[r2SCAN on r2SCAN+rVV10 geometries] Ge(100)-(2×1) slab with one OH at the same end of every dimer in a row and one H at the opposite end, C atom (in C2H6In; bonded to 3 H and In; one of 2 alike) of reacted InMe3 (split into C2H6In (on O) and CH3 (on Ge)), surface concentration Γ = 0.78 nm⁻² (remark: other products may be lower): Bader charge of C (ground state) = -0.31 e, Bader charge of C (with the core hole, counting its charge) = -1.21 e, adsorbate's gain of Bader electrons with the core hole (which overstates the charge transfer) = 0.16, range of the initial-state C 1s shifts over the like atoms (highest less lowest) = 0.17 eV
[r2SCAN+rVV10] calcium and tantalum co-doped tetragonal-phase HfO2 (P42/nmc), at 3.12% and 6.25% of cation sites, respectively, stress-free, Hf29Ta2CaO64 SQS supercell, one configuration (remark: not checked against measurements; the tetragonal cell is distorted, and is tetragonal only on average): mean optical permittivity = 4.79
[optB86b-vdW on r2SCAN geometries] IrAl (Pm-3m), Sn migration by the vacancy mechanism, on Al's site, paired with a vacancy of Al (remark: not checked against measurements; an upper bound; activation energies built on it missed their lab check): migration barrier (in all three dimensions) = 1.99 eV, top of the highest hop in which the guest moves (above the lowest guest-vacancy pair) = 1.88 eV
[HSE06 at r2SCAN's lattice] monoclinic HfO2 (P21/c), S on O's site next to Sr on Hf's site, charge +2, at a 3-fold site of O, C1 symmetry, atom: the defect's S, with 2 O, 4 Hf and 1 Sr as neighbours: single-atom (Einstein) wavenumber (stiffest axis, with all other atoms held) = 566 cm-1
[PBEsol ΔSCF on r2SCAN geometries] amorphous Al2O3 film with Mo(110) top and bottom electrodes and 6.2 × 10¹⁴ cm⁻² of extra oxygen, O atom (bonded to 3 Al at 1.76 to 2.01 Å; 3.5 Å from the defect's centre; 3.5 Å into the amorphous Al2O3 from the electrode's outer plane) at La on Al's site (2.4 Å into the amorphous Al2O3 from the electrode's outer plane) in a stack (remark: atoms' shifts narrowly missed their lab check; one small model of the interface; the stack has a lower, rebuilt form; the shift's zero is unsure by a few tenths of an eV): core-level O 1s binding-energy shift (relative to the mean line 3 to 5.5 Å from the metal in the amorphous Al2O3 without the defect) = -0.06 eV, initial-state part of the O 1s shift (relative to the mean line 3 to 5.5 Å from the metal in the amorphous Al2O3 without the defect) = 0.05 eV, final-state (screening) part of the O 1s shift (relative to the mean line 3 to 5.5 Å from the metal in the amorphous Al2O3 without the defect) = -0.11 eV
[rev-vdW-DF2] cyclo[C(CHCH3)CHCHCHCH]* ⟶ cyclo[C(CHCH2)CHCHCHCH]* + H* on NiAl(100) with Al termination (remark: the barrier may be too low, as DFT didn't follow the whole path): C-H distance in the transition state (breaking bond) = 1.73 Å, magnitude of the transition state's imaginary frequency (rigid slab) = 452 cm-1, net Bader charge on the adsorbate in the transition state = -2.73 e, zero-point correction to the forward barrier = -0.17 eV
[LDA on r2SCAN+rVV10 geometries] a shorted capacitor of polar (Pca21) Hf0.5Zr0.5O2 (001) between Ti-ended TiN(111) electrodes, 8 cation planes thick, ordered alloy, rock-salt TiN strained to fit the film, abrupt single-domain model, polarization counted from cubic fluorite, with V in place of all the outermost cations and 1/2 O added for each outermost cation at its top interface, polarized toward the top interface (remark: not checked against measurements; sensitive to spin; the reference film became distorted at an interface): shift of the top interface's electron barrier from the stoichiometric interface's = 1.34 eV
[LAK on r2SCAN geometries] low-density non-crystalline InGaZnO4 (mass density 5.53 g/cm³), O atom (bonded to 1 In, 1 Ga and 1 Zn; 2.50 Å from the defect) at an O vacancy with one H 2.7 Å away (charge -1; as H on metal; the missing O was bonded to 2 In and 1 Zn; the metals nearest to the vacant site are Zn at 1.7 Å, In at 1.7 Å, In at 2.3 Å, Zn at 3.2 Å and In at 3.3 Å) (remark: such values missed their lab check; a learned potential made the glass; metals trap two of the electrons, and in HSE06 such forms are almost never as stable as charge +1): quadrupole coupling C_Q of ¹⁷O = 5.22 MHz
[HSE06 hybrid DFT] wurtzite gallium mononitride (P63mc, hexagonal), interstitial F adjacent to substitutional Mn on the Ga site, charge -1, spin 2, about Cs symmetry, nucleus: Ga with 4 N at 1.96 to 2.01 Å and 1 F at 2.04 Å, 3.15 Å from the atom with the most spin, mean of 2 alike: quadrupole coupling eQVzz/h of ⁶⁹Ga = 6.72 MHz, field-gradient asymmetry η = 0.22, net spin on the atom (in its Voronoi cell) = 0.004 electrons, net s spin on the atom (in its PAW sphere) = 0.001 electrons, net p spin on the atom (in its PAW sphere) = 0.003 electrons
[HSE06 on r2SCAN geometries] amorphous In-Ga-Zn oxide (In:Ga:Zn = 3:2:1), O atom (bonded to 1 In, 1 Ga and 1 Zn; 2.71 Å from the defect) at an O vacancy (charge 0; the missing O was bonded to 1 In, 2 Ga and 1 Zn; nearest metals In at 1.6 Å, Ga at 1.6 Å, Ga at 2.7 Å, Zn at 3.1 Å and Ga at 3.2 Å) (remark: such values missed their lab check; a learned potential made the glass; the structure isn't a minimum in HSE06): quadrupole coupling C_Q of ¹⁷O = 5.96 MHz
[PBEsol on HSE06 geometries] alpha-quartz SiO2 (P3221), Ge on Si's site next to interstitial Cu, charge 0, spin 1/2, about C1 symmetry, nucleus: Si with 4 O at 1.61 to 1.62 Å, 2.78 Å from the atom with the most spin (remark: this charge is never the stable one; the isotropic part lacks core polarization): isotropic ²⁹Si hyperfine coupling a = -6.96 MHz, axial ²⁹Si hyperfine coupling b (A∥ = a + 2b) = -1.85 MHz
[LAK on r2SCAN geometries] amorphous phase of In-Ga-Zn-O with 3:1:2 cation stoichiometry, O atom (bonded to 1 In and 2 Ga; 2.84 Å from the defect) at an O vacancy holding two H (charge +2; as one H on metal and a hydroxyl; the missing O was bonded to 4 In; nearest metals In at 2.1 Å, In at 2.3 Å, In at 2.3 Å, In at 2.6 Å and Ga at 3.5 Å) (remark: such values missed their lab check; a learned potential made the glass): quadrupole coupling C_Q of ¹⁷O = 4.53 MHz